[DFT (r2SCAN)] triclinic ordered Sn0.2Ge0.6Si0.2 (P1), neutral V_Ge (next to 4 Sn), 30-atom cell, μ_i = μ_i(pure element): defect formation energy = 1.18 eV
[DFT (r2SCAN)] monoclinic ordered RuNi3Si0.5Ge1.5 (Pm): theoretical E_gap = 0.00 eV